First-principles data

Compound; Symmetry; Theory; ΔE_f [eV atom⁻¹]
Au2MgSrGe2; P-3m1; DFT (r2SCAN); -0.55